PBEsol on HSE06 geometries run on C (space group Fd-3m, no. 227), Li_C center, charge +1, spin 1, about C3v symmetry, nucleus: C with 3 C at 1.47 to 1.52 Å and 1 Li at 1.73 Å, with the most spin, mean of 3 alike (remark: may be spin-contaminated) finished: carbon-13 contact hyperfine coupling = 23.2 MHz, anisotropic ¹³C HFC A_aniso (A∥ = A_iso + 2A_aniso) = 23.1 MHz, N↑ − N↓ in the atom's Voronoi cell = 0.371 electrons
r²SCAN on HSE06 geometries run on 4H-SiC, Si_C-C_Si pair, 4H polytype, charge +1, spin 1/2, on the hexagonal site of C and the quasi-cubic site of Si, about Cs symmetry, nucleus: C with 4 Si at 1.85 to 1.90 Å, 3.2 Å from the atom with the most spin, mean of 2 alike (remark: in a test radical the isotropic part was over 25% off the all-electron value) finished: carbon-13 contact hyperfine coupling = 6.43 MHz, anisotropic ¹³C HFC A_aniso (A∥ = A_iso + 2A_aniso) = 3.21 MHz